DFT results

- tetragonal Hf2SnSiO8 in I-4m2, tetragonal, Bi atom occupying a Sn lattice site (Bi_Sn), on 1 of 4 sublattice sites: LDA lattice constant a 6.634 Å, lattice constant c 6.400 Å, mean distance from the doped site to its 4 nearest neighbours 2.046 Å, change in volume per atom 1.311 %
- trigonal GaAlNP(11-20) surface in P3m1, trigonal, t_film = 7.1 Å: RPBE ionization potential 5.18 eV
- tetragonal Mn2AgAl in P4/mmm, tetragonal: LDA (remark: not the ground state) lattice constant a 2.691 Å, lattice constant c 7.300 Å
- monoclinic FeCoPtPdNi8 in Pm, monoclinic: PBE volume 11.8 Å³ per atom
- monoclinic Ga3Al2As4Sb in Cm, monoclinic, Si atom occupying an As lattice site (Si_As) (site 2 of 4), on 1 of 12 sublattice sites: PBE calculated gap between filled and empty levels 0.000 eV
- Ga6PAs3Sb2 in Pmm2, Sn substituting for Ga (site 5 of 6), 16.7% Sn: PBE lattice constant a 4.262 Å, lattice constant b 4.194 Å, lattice constant c 17.97 Å, mean distance from the doped site to its 4 nearest neighbours 2.753 Å, change in volume per atom 6.108 %
- wurtzite MgO(10-10) surface in P6_3mc, hexagonal, t_film = 8.6 Å: HSE06@PBE calculated band gap 4.49 eV [observed: bulk MgO (rocksalt, Fm-3m): band gap 7.77 eV (300 K)]
- Hf2AlRu3 in P-3m1: PBEsol density of states within about 0.4 eV of the Fermi level 0.402 states/eV per atom, shear modulus (Hill average) 100.9 GPa, Young's modulus (Hill average) 262.2 GPa, highest zone-centre vibration of the computed cell 296.1 cm⁻¹, Drude plasma energy (mean over directions) 4.306 eV, Drude plasma energy (in the basal plane) 4.024 eV
- tetragonal VFe2Co in P4/mmm, tetragonal: r²SCAN (remark: doubtful: it includes the strain energy of another functional's geometry) formation energy -0.07 eV per atom
- tetragonal ordered Cd0.5Hg0.5Te in P-4m2, tetragonal, Sb atom occupying a Te lattice site (Sb_Te), on 1 of 16 sublattice sites: rev-vdW-DF2 substitution energy 1.08 eV
- monoclinic Si2GeO6 in C2, monoclinic: PW91 (remark: doubtful: it includes the strain energy of another functional's geometry) energy of mixing from SiO2 and GeO2 in the P3221 structure 14.82 meV/atom
- tetragonal KAlF4(100) surface in I-4m2, tetragonal, t_film = 14.6 Å: PBE+D3(BJ) ionization potential 8.79 eV
- tetragonal SnTiO4(110) surface in I4_1md, tetragonal, t_film = 4.7 Å: PET-OMAD-S (machine-learned potential) surface energy 0.98 J/m²
- rhombohedral Sb2SSeTe in R3m, rhombohedral, 2D sheet, 3-layer stack: LDA (remark: doubtful) electron affinity 4.72 eV
- NiAs-type NiTe in P6_3/mmc, hexagonal: PBE (remark: doubtful: it includes the strain energy of another functional's geometry) formation energy -0.17 eV per atom [observed: formation enthalpy -38 kJ/mol (298 K)]
- trigonal In2NAs(11-20) surface in P3m1, trigonal, t_film = 3.9 Å: PBEsol mean distance to the nearest neighbour 2.184 Å, distance between the film's outermost nuclei 3.200 Å, shortest distance between two atoms 2.049 Å
- rhombohedral ZnLa2TiO6 in R-3, rhombohedral, neutral vacant La site (Va_La), 30-atom simulation cell, with respect to the elemental phases: MACE-MPA-0 (machine-learned potential) formation energy 11.37 eV
- tetragonal Tl2CdSnTe4(100) surface in I-42m, tetragonal, t_film = 13.0 Å: r²SCAN+rVV10 electron affinity 4.52 eV
- ScInGaN3 in Cm: PET-MAD-S 1.6+D3(BJ) (machine-learned potential) formation energy -0.81 eV per atom
- cubic Nb6InSn in Pm-3, cubic, neutral antisite Sn on the In sublattice (Sn_In), 32-atom simulation cell: PBEsol (remark: doubtful) density of states within about 0.4 eV of the Fermi level 1.167 states/eV per atom
- trigonal CSi3(11-20) surface in P3m1, trigonal, t_film = 8.5 Å: LDA work function 4.87 eV
- zinc-blende BP in F-43m, (110) surface, 16.0 Å film: LDA electron affinity 5.35 eV
- orthorhombic Hf2ZrSnO8 in Pmmm, orthorhombic, neutral vacant O site (Va_O) (next to 3 Hf), 24-atom simulation cell, with respect to the elemental phases: r²SCAN+rVV10 (remark: doubtful: it includes the strain energy of another functional's geometry) formation energy 7.65 eV
- trigonal HfTi2N3 in P-3m1, trigonal, neutral vacant Hf site (Va_Hf), 24-atom simulation cell: LAK density of states within about 0.4 eV of the Fermi level 0.339 states/eV per atom
- LuInGaAlO6 in Cm: r²SCAN mean electron effective mass 0.32 electron masses
- BiSbSe3, neutral vacant Bi site (Va_Bi) in a sheet, 20-atom simulation cell: LDA (remark: doubtful) work function 6.11 eV
- α-cristobalite SiO2 in P41212, (001) surface, 8.9 Å film: PBE surface energy 1.89 J/m² [observed: SiO2 (amorphous): mean surface energy 0.27 J/m² (surface enthalpy)]
- rhombohedral NbSSe in R3m, rhombohedral, P atom occupying a S lattice site (P_S), 14.3% P doping: GFN1-xTB (tight binding) density of states within about 0.4 eV of the Fermi level 0.908 states/eV per atom
- ZrO2 in P42/nmc, (100) surface, 12.7 Å film: PBE calculated smallest direct gap 3.339 eV [observed: ZrO2 (tetragonal, P42/nmc): smallest direct gap 5.87 eV (film, nanostructure, 5 nm layers in Al2O3 nanolaminate, Al2O3 absorption subtracted, optical transmission and reflection)]
- trigonal YSc2N3(10-10) surface in P-3m1, trigonal, t_film = 8.4 Å: AM05 work function 3.01 eV
- rhombohedral MnSnO3 in R3c, rhombohedral: PET-OMat-S (machine-learned potential) (remark: not the ground state) elastic constant C44 72.02 GPa, highest zone-centre vibration of the computed cell 628.0 cm⁻¹, Poisson's ratio (Hill average) 0.300, longitudinal speed of sound in a polycrystal 6.400 km/s, transverse speed of sound in a polycrystal 3.422 km/s, elastic Debye temperature 492.9 K
- LaTi2TaO8 in I-4m2, (100) surface, 10.6 Å film: PET-OMat-S (machine-learned potential) surface energy 0.22 J/m²